orthorhombic Ti2WPd3Ge3 (Amm2) by PET-OMAD-S (machine-learned potential) -> Voigt–Reuss–Hill shear modulus 60.76 GPa, isotropic Young's modulus in the Voigt–Reuss–Hill (VRH) scheme 163.4 GPa, Hill-averaged Poisson ratio 0.345, aggregate compressional wave velocity VP 5.069 km/s, aggregate shear-wave velocity VS 2.468 km/s, Debye temperature (elastic) 334.0 K
rhombohedral FrRuF6 (R-3) by HISS (remark: doubtful) -> hole effective mass (harmonic mean over directions) 9.177 mₑ
cubic Cu2Al (Fm-3m) by PBEsol -> density of states within about 0.2 eV of the Fermi energy 0.390 states/eV per atom, avg. Fermi velocity vF 11.00 10⁵ m/s
K2InGaH4 (Amm2) by HSE06 -> computed VBM–CBM gap 1.61 eV